Computed values

one-shot HSE06 on r2SCAN+rVV10 orbitals and geometries gives a free-standing (111) film of 5 cation layers cut from polar orthorhombic (Pca21) HfO2 (polar axis c, with 1 HF taken up on each face per 45 Å² cell) (remark: this method missed its lab check; sensitive to the arrangement of H; the k-mesh can miss a band edge) an ionisation energy (from the bulk band edge, polarization's positive face) of 7.40 eV and an ionisation energy (from the bulk band edge, polarization's negative face) of 9.59 eV. one-shot HSE06 on r2SCAN+rVV10 orbitals and geometries predicts that a free-standing (110) slab of tetragonal (P42/nmc) Hf0.5Zr0.5O2 with 6 cation layers (indices in the a, b, c = 3.6, 3.6, 5.2 Å setting, Hf/Zr alternating plane by plane, after adsorption of 1 HF per side per 26 Å² cell) (remark: this method missed its lab check; it may have no barrier to the lower form; sensitive to the arrangement of H; only metastable; the k-mesh can miss a band edge) has an ionisation energy (from the bulk band edge, mean of both faces) of 8.84 eV. one-shot HSE06 on r2SCAN+rVV10 orbitals and geometries gives an unsupported 3-cation-layer (001) slab cleaved from ferroelectric o-ZrO2 (Pca21) (polar along c, 1×2 lateral cell, O²⁻ excess on the positive face and equal deficit on the negative face, each 1 per 53 Å²) (remark: this method missed its lab check; it may have no barrier to the lower form; only metastable; the k-mesh can miss a band edge) an ionisation energy (from the bulk band edge, polarization's positive face) of 9.07 eV and an ionisation energy (from the bulk band edge, polarization's negative face) of 8.38 eV.